We ran r²SCAN on a neutral Te vacancy (site 1 of 3) in TaW<sub>3</sub>Se<sub>5</sub>Te<sub>3</sub> (space group P3m1, no. 156) (relative to the pure elements, supercell of 48 atoms) (remark: doubtful: it includes the strain energy of another functional's geometry) and found that its defect formation energy is 2.34 eV. We ran SevenNet-0 (machine-learned potential) on a neutral Al vacancy in Ga2AlP3 (space group Cc) (48-atom cell, from the pure elements) and found that its defect formation energy is 3.27 eV. We ran HSE on a neutral Br vacancy (site 3 of 4) in technetium tribromide (TcBr<sub>3</sub>) (space group Pmmn, no. 59) (32-atom simulation cell, Br-rich chemical potentials) (remark: doubtful: it includes the strain energy of another functional's geometry) and found that its defect formation energy is 2.35 eV. When a neutral He interstitial in Ti3WAl2 (space group P4/mmm) (24-atom cell, from the pure elements) is calculated with LDA (remark: doubtful: it includes the strain energy of another functional's geometry), the defect formation energy is 2.81 eV. When a neutral Sb vacancy in Zr4Sb2AsP (space group P-3m1) (32-atom cell, from the pure elements) is calculated with LDA (remark: doubtful: it includes the strain energy of another functional's geometry), the defect formation energy is 3.80 eV. We ran r²SCAN on a neutral Co vacancy in CoS2 (space group Pa-3) (24-atom cell, Co-rich) and found that its defect formation energy is 1.57 eV. We ran MACE-MPA-0 (machine-learned potential) on a neutral O self-interstitial in MgCdIn<sub>4</sub>O<sub>8</sub> (space group C2/m, no. 12) (relative to the pure elements, supercell of 28 atoms) and found that its defect formation energy is 1.19 eV. We ran MACE-MPA-0 (machine-learned potential) on a neutral S-on-Ni antisite in NiAsS (space group P213) (24-atom cell, from the pure elements) and found that its defect formation energy is 1.87 eV. When a neutral Be vacancy (10-fold site) in Be<sub>17</sub>Zr<sub>2</sub> (space group R-3m, no. 166) (38-atom simulation cell, Be-rich chemical potentials) is calculated with r2SCAN+SOC, the defect formation energy is 2.09 eV. When a neutral Si vacancy (site 3 of 7) in Si<sub>13</sub>C (space group Imm2, no. 44) (28-atom simulation cell, C-rich chemical potentials) is calculated with HSE (remark: doubtful: it includes the strain energy of another functional's geometry), the defect formation energy is 4.46 eV. When a neutral Te vacancy (next to 1 Mo and 2 Zr) in a sheet of ZrMo<sub>2</sub>Se<sub>4</sub>Te<sub>2</sub> (relative to the pure elements, supercell of 27 atoms) is calculated with HSE (remark: doubtful: it includes the strain energy of another functional's geometry), the defect formation energy is 1.68 eV. We ran r²SCAN on a neutral S vacancy (site 5 of 5) in Pb<sub>5</sub>Sn<sub>2</sub>S<sub>5</sub>Se<sub>2</sub> (space group Cm, no. 8) (relative to the pure elements, supercell of 42 atoms) and found that its defect formation energy is 2.23 eV.